Experimentally, MgTiO3 (R-3) has a thermal conductivity of 7.53 W/(m K) (commercial dielectric ceramic grade) and a thermal conductivity of 6.7 W/(m K) (ceramic, 298 K, 1.7% porosity). We ran DFT-PBEsol on LiNbO3-type MgTiO3 [R3c] and found that its lowest zone-center optical phonon frequency (negative if imaginary) is 239.8 1/cm, its mean high-frequency relative permittivity is 5.146, its isotropic average of the lattice thermal conductivity tensor at 300 K is 11.32 W/m-K, its phonon thermal conductivity perpendicular to the c-axis at 300 K is 11.41 W/m-K, its κ_L along the c axis at 300 K is 11.13 W/m-K and its direction-averaged lattice contribution to the thermal conductivity at 300 K with every element isotopically pure is 11.43 W/m-K.
When AgCuNiSnTe4 [I-4] is calculated with DFT-PBEsol, the lowest zone-center optical phonon frequency (negative if imaginary) is 44.98 1/cm.
We ran DFT-PBEsol on NiW [Cmcm] and found that its lowest zone-center optical phonon frequency (negative if imaginary) is 82.85 1/cm, its electron-phonon coupling strength λ is 0.380 and its electronic mean free path at T = 300 K is 5.923 nm.
When Al₃Cu₄Ti [I4/mmm] is calculated with DFT-PBEsol, the lowest zone-center optical phonon frequency (negative if imaginary) is 113.7 1/cm.
We ran rVV10 on MoTiS₃Se [P3m1] (+0.75% axial strain in the [11-20] direction) and found that its lowest zone-center optical phonon frequency (negative if imaginary) is 26.26 1/cm.
When TiCo3Ga4 [P4/mmm] is calculated with hybrid DFT (HSE06), the lowest zone-center optical phonon frequency (negative if imaginary) is 92.29 1/cm.
When Zr₂Hf₂C [P-3m1] is calculated with SevenNet-l3i5 (machine-learned potential), the lowest zone-center optical phonon frequency (negative if imaginary) is 51.66 1/cm.
We ran DFT (r2SCAN) on V₃Ge₂Sn [Imm2] (remark: doubtful) and found that its lowest zone-center optical phonon frequency (negative if imaginary) is -28.84 1/cm.
We ran PET-OMat-S (machine-learned potential) on SnCrO₂ [P6₃/mmc] (+1.5% isotropic strain within the (11-20) plane) and found that its lowest zone-center optical phonon frequency (negative if imaginary) is 39.63 1/cm.
We ran HSE06+D3(BJ) on OsOI₂ [Immm] and found that its lowest zone-center optical phonon frequency (negative if imaginary) is 66.19 1/cm.
We ran MACE-MPA-0 (machine-learned potential) on Rb2AuBi [Cmcm] and found that its lowest zone-center optical phonon frequency (negative if imaginary) is 20.97 1/cm.
When La₂SSe₂ [Immm] is calculated with DFT-PBEsol, the lowest zone-center optical phonon frequency (negative if imaginary) is 76.54 1/cm, the mean high-frequency relative permittivity is 6.388, the isotropic average of the lattice thermal conductivity tensor at 300 K is 4.638 W/m-K, the direction-averaged lattice contribution to the thermal conductivity at 300 K with every element isotopically pure is 4.680 W/m-K and the directionally averaged long-wavelength refractive index is 2.527.
We ran DFT-PBEsol on Ba4As2HBr [R-3m] (+3% biaxial strain in the (0001) plane) and found that its lowest zone-center optical phonon frequency (negative if imaginary) is 41.40 1/cm, its mean high-frequency relative permittivity is 7.255 and its directionally averaged long-wavelength refractive index is 2.693.
We ran r2SCAN+D3(BJ) on Hf₄SSe₇ [P3m1] and found that its lowest zone-center optical phonon frequency (negative if imaginary) is 14.39 1/cm.
When La₂SeO₅ [Aem2] is calculated with SevenNet-l3i5+D3(BJ) (machine-learned potential), the lowest zone-center optical phonon frequency (negative if imaginary) is -52.73 1/cm.
We ran hybrid DFT (HSE06) on AgKC₂ [P4₂/mmc] and found that its lowest zone-center optical phonon frequency (negative if imaginary) is 36.94 1/cm.
When RhNaTe₂ [R-3m] is calculated with r2SCAN+D3(BJ)-ATM, the lowest zone-center optical phonon frequency (negative if imaginary) is 106.0 1/cm.
When NiVEuAs₂ [I-4m2] is calculated with DFT-PBEsol, the lowest zone-center optical phonon frequency (negative if imaginary) is 91.08 1/cm.
When YSF [P6₃mc] is calculated with DFT-PBEsol, the lowest zone-center optical phonon frequency (negative if imaginary) is 60.56 1/cm, the mean high-frequency relative permittivity is 4.662, the directionally averaged long-wavelength refractive index is 2.159 and the optical birefringence (extraordinary minus ordinary) is 0.072.
We ran HISS on Ir4P4Te3S [R3] (+1.5% biaxial strain in the (0001) plane) and found that its lowest zone-center optical phonon frequency (negative if imaginary) is 107.5 1/cm.
We ran SevenNet-l3i5 (machine-learned potential) on SrRuIrS6 [P312] and found that its lowest zone-center optical phonon frequency (negative if imaginary) is -46.77 1/cm.
When AgLuFr₂Br₆ [Fm-3m] (-1.5% axial strain in the [110] direction) is calculated with DFT (r2SCAN), the lowest zone-center optical phonon frequency (negative if imaginary) is 23.94 1/cm, the mean high-frequency relative permittivity is 3.447 and the directionally averaged long-wavelength refractive index is 1.857.
When GaIn₃Ca₂Te₈ [Pm] (+3.6% isotropic strain within the (010) plane) is calculated with DFT (r2SCAN), the lowest zone-center optical phonon frequency (negative if imaginary) is 21.66 1/cm.
When SnAg₂H₆ [P-3m1] is calculated with DFT (r2SCAN), the lowest zone-center optical phonon frequency (negative if imaginary) is -265.2 1/cm.